Calculated properties

compound  system  theory  remark  binding energy per atom relative to isolated adatoms (positive = bound) [eV]  energy required to detach a single atom from the cluster onto the bare surface as an isolated adatom [eV]  formation energy per atom relative to the bulk metal [eV]  binding energy per atom relative to free atoms (positive = bound) [eV]  E_frag (4 + 2 atoms, fragments adsorbed) [eV]  E_frag (3 + 3 atoms, fragments adsorbed) [eV]
cluster of 6 magnesium atoms on hydroxylated monoclinic HfO₂(1̄11) with terminal and bridging OH densities of 2.3 and 2.3 per nm²  most stable structure located, not reacted with the substrate  DFT (PBEsol)  the same calculation in r2SCAN+rVV10 missed its lab check  0.39  0.54  0.67  1.04  0.30  0.54